Simulation summary

DFT-r2SCAN gives Li substituting for Si (LiSi) in Mn5Si3-type Y₅Si₃ (1/12 substitution) a cell parameter a of 8.484 Å, a lattice parameter c of 6.396 Å, an average distance from the dopant site to its 11 nearest neighbors of 3.251 Å and a relative change in mean atomic volume of 0.950 %.
DFT-r2SCAN gives AgCo₃ (Pmmn, no. 59) a cell parameter a of 4.162 Å, a unit-cell parameter b of 5.203 Å, a lattice parameter c of 4.649 Å, a density ρ of 9.392 g/cm3, an average nearest-neighbor distance ⟨d_NN⟩ of 2.459 Å and an average distance from Ag to its 12 nearest neighbors of 2.652 Å.
DFT-r2SCAN predicts that Ru₆WTa (P4/mmm, no. 123) has a cell parameter a of 3.851 Å and a lattice parameter c of 7.713 Å.
DFT-r2SCAN gives N substituting for S (NS) in GaAuS₂ (R-3m, no. 166) (1/14 substitution) a cell parameter a of 3.563 Å, a lattice parameter c of 21.32 Å, an average distance from the dopant site to its 4 nearest neighbors of 2.008 Å and a relative change in mean atomic volume of -3.115 %.
DFT-r2SCAN gives Te substituting for P (TeP) in ordered SrPd₂P₀.₅Sb₁.₅ (P-4m2, no. 115) (1/4 substitution) a cell parameter a of 4.649 Å, a lattice parameter c of 10.47 Å, an average distance from the dopant site to its 4 nearest neighbors of 2.823 Å and a relative change in mean atomic volume of 1.655 %.
DFT-r2SCAN gives TaTi₂ (P6/mmm, no. 191) a cell parameter a of 4.655 Å, a lattice parameter c of 2.781 Å, a density ρ of 8.803 g/cm3, an average nearest-neighbor distance ⟨d_NN⟩ of 2.719 Å and a min. internuclear distance of 2.688 Å.
DFT-r2SCAN gives CaRh2Ge2 (I4/mmm) a cell parameter a of 4.140 Å and a lattice parameter c of 10.41 Å.
DFT-PBEsol gives Mn substituting for Cu (MnCu) (site 1 of 4) in InCu₈Mg₃ (Cm, no. 8) (1/24 substitution) a cell parameter a of 8.504 Å, a unit-cell parameter b of 4.906 Å, a lattice parameter c of 8.560 Å, an average distance from the dopant site to its 6 nearest neighbors of 2.497 Å and a relative change in mean atomic volume of 0.580 %.